Calculated properties

formula, space group, functional, result
LiLaW₂O₈ (lithium lanthanum double tungstate), "P1̄, #2", r²SCAN, electric field gradient V_zz at Li -0.22 ×10²¹ V/m²; EFG asymmetry (Li) 0.76; magnitude of the Li quadrupole coupling constant 0.212 MHz; highest Li NQR frequency 0.116 MHz; electric field gradient V_zz at La 7.16 ×10²¹ V/m²; EFG asymmetry (La) 0.55
Rb3Hg4F12, Im-3, r²SCAN, electric field gradient V_zz at Rb -2.70 ×10²¹ V/m²; EFG asymmetry (Rb) 0.61; magnitude of the Rb quadrupole coupling constant 8.71 MHz; highest Rb NQR frequency 4.61 MHz; electric field gradient V_zz at F 15.0 ×10²¹ V/m²; EFG asymmetry (F) 0.04
Ag₂Co₃F₈, "C2/m, #12", r2SCAN+U, electric field gradient V_zz at Ag -3.57 ×10²¹ V/m²; EFG asymmetry (Ag) 0.95
LiGeSbTe3, P3m1, r2SCAN+rVV10, electric field gradient V_zz at Li 0.00 ×10²¹ V/m²; electric field gradient V_zz at Ge -0.30 ×10²¹ V/m²; EFG asymmetry (Ge) 0.00; magnitude of the Ge quadrupole coupling constant 1.44 MHz; highest Ge NQR frequency 0.240 MHz; electric field gradient V_zz at Sb 2.78 ×10²¹ V/m²
VCrRhPt, "I4̄m2, #119", r²SCAN, electric field gradient V_zz at V 2.73 ×10²¹ V/m²; EFG asymmetry (V) 0.00; magnitude of the V quadrupole coupling constant 3.43 MHz; highest V NQR frequency 0.735 MHz; electric field gradient V_zz at Cr -1.60 ×10²¹ V/m²; EFG asymmetry (Cr) 0.00
Ca₃Ga₂Sb₄, "C2/c, #15", r2SCAN+rVV10, electric field gradient V_zz at Ga 2.31 ×10²¹ V/m²; EFG asymmetry (Ga) 0.78; magnitude of the Ga quadrupole coupling constant 9.54 MHz; highest Ga NQR frequency 5.23 MHz
PdTeI₆, "C2/m, #12", r2SCAN+rVV10, electric field gradient V_zz at Te -13.2 ×10²¹ V/m²; EFG asymmetry (Te) 0.47
CuIrS₂, "R3̄m, #166", r²SCAN, electric field gradient V_zz at Cu -10.5 ×10²¹ V/m²; EFG asymmetry (Cu) 0.00; magnitude of the Cu quadrupole coupling constant 55.8 MHz; highest Cu NQR frequency 27.9 MHz; electric field gradient V_zz at S -1.24 ×10²¹ V/m²; EFG asymmetry (S) 0.00
C₈H₁₄MgN₄O₈, "P2₁/c, #14", r2SCAN+rVV10, electric field gradient V_zz at Mg 0.85 ×10²¹ V/m²; EFG asymmetry (Mg) 0.19; magnitude of the Mg quadrupole coupling constant 4.07 MHz; highest Mg NQR frequency 1.21 MHz
Y2Pt4InAl, P-3m1, r²SCAN, electric field gradient V_zz at Al 3.11 ×10²¹ V/m²; EFG asymmetry (Al) 0.00; magnitude of the Al quadrupole coupling constant 11.0 MHz; highest Al NQR frequency 3.31 MHz
FrNiCoF₆, "Imma, #74", r2SCAN+U, electric field gradient V_zz at Co 21.5 ×10²¹ V/m²; EFG asymmetry (Co) 0.37; magnitude of the Co quadrupole coupling constant 218 MHz; highest Co NQR frequency 46.1 MHz
KInZrBr6, P-31c, r2SCAN+rVV10, electric field gradient V_zz at Br 11.9 ×10²¹ V/m²; EFG asymmetry (Br) 0.94; magnitude of the Br quadrupole coupling constant 88.8 MHz; highest Br NQR frequency 50.5 MHz
Sc₄GaAsSe₂, "P2/m, #10", r²SCAN, electric field gradient V_zz at Ga 6.47 ×10²¹ V/m²; EFG asymmetry (Ga) 0.24; magnitude of the Ga quadrupole coupling constant 26.8 MHz; highest Ga NQR frequency 13.5 MHz; electric field gradient V_zz at As -1.11 ×10²¹ V/m²; EFG asymmetry (As) 0.10
AlCrUO6, P-31c, r2SCAN+U, electric field gradient V_zz at Al 0.167 ×10²¹ V/m²; EFG asymmetry (Al) 0.00; magnitude of the Al quadrupole coupling constant 0.593 MHz; highest Al NQR frequency 0.178 MHz; electric field gradient V_zz at Cr 0.67 ×10²¹ V/m²; EFG asymmetry (Cr) 0.00
Sr₂LaFe₃O₉, "P3̄m1, #164", r2SCAN+U, electric field gradient V_zz at Sr 1.23 ×10²¹ V/m²; EFG asymmetry (Sr) 0.00; magnitude of the Sr quadrupole coupling constant 9.11 MHz; highest Sr NQR frequency 1.52 MHz; electric field gradient V_zz at La -4.16 ×10²¹ V/m²; EFG asymmetry (La) 0.00
RuTeSe, "P2₁/c, #14", r²SCAN, electric field gradient V_zz at Ru -4.09 ×10²¹ V/m²; EFG asymmetry (Ru) 0.85; magnitude of the Ru quadrupole coupling constant 45.5 MHz; highest Ru NQR frequency 12.3 MHz; electric field gradient V_zz at Te 43.4 ×10²¹ V/m²; EFG asymmetry (Te) 0.30
Mg2Ga2SeS4, P-3m1, r2SCAN+rVV10, electric field gradient V_zz at Mg -0.065 ×10²¹ V/m²; EFG asymmetry (Mg) 0.00; magnitude of the Mg quadrupole coupling constant 0.312 MHz; highest Mg NQR frequency 0.094 MHz; electric field gradient V_zz at Ga -6.97 ×10²¹ V/m²; EFG asymmetry (Ga) 0.00
Ca2Pd6BiSb, C2/m, r²SCAN, electric field gradient V_zz at Ca -1.65 ×10²¹ V/m²; EFG asymmetry (Ca) 0.93; magnitude of the Ca quadrupole coupling constant 1.62 MHz; highest Ca NQR frequency 0.316 MHz; electric field gradient V_zz at Bi 35.1 ×10²¹ V/m²; EFG asymmetry (Bi) 0.46
KBeMnSe3, Cmcm, r²SCAN, electric field gradient V_zz at K -1.40 ×10²¹ V/m²; EFG asymmetry (K) 0.72; magnitude of the K quadrupole coupling constant 2.05 MHz; highest K NQR frequency 1.11 MHz; electric field gradient V_zz at Be -0.11 ×10²¹ V/m²; EFG asymmetry (Be) 0.53
Mg₅Pd, "Pmma, #51", r²SCAN, electric field gradient V_zz at Pd -1.06 ×10²¹ V/m²; EFG asymmetry (Pd) 0.95; magnitude of the Pd quadrupole coupling constant 16.9 MHz; highest Pd NQR frequency 4.52 MHz
TiCoRhCu, Pmmm, r²SCAN, electric field gradient V_zz at Ti 0.94 ×10²¹ V/m²; EFG asymmetry (Ti) 0.79; magnitude of the Ti quadrupole coupling constant 5.62 MHz; highest Ti NQR frequency 1.12 MHz; electric field gradient V_zz at Co 4.19 ×10²¹ V/m²; EFG asymmetry (Co) 0.50
Hf2Rh5P, Pbam, r²SCAN, electric field gradient V_zz at Hf -8.18 ×10²¹ V/m²; EFG asymmetry (Hf) 0.03; magnitude of the Hf quadrupole coupling constant 667 MHz; highest Hf NQR frequency 143 MHz; electric field gradient V_zz at P 4.20 ×10²¹ V/m²; EFG asymmetry (P) 0.30
NiMnIO₆, "C2/c, #15", r2SCAN+U, electric field gradient V_zz at Ni 2.34 ×10²¹ V/m²; EFG asymmetry (Ni) 0.12; magnitude of the Ni quadrupole coupling constant 9.15 MHz; highest Ni NQR frequency 4.59 MHz; electric field gradient V_zz at Mn -3.91 ×10²¹ V/m²; EFG asymmetry (Mn) 0.55
TiVO₄, "C222₁, #20", r2SCAN+U, electric field gradient V_zz at Ti 3.38 ×10²¹ V/m²; EFG asymmetry (Ti) 0.12; magnitude of the Ti quadrupole coupling constant 20.2 MHz; highest Ti NQR frequency 4.31 MHz; electric field gradient V_zz at V 4.17 ×10²¹ V/m²; EFG asymmetry (V) 0.52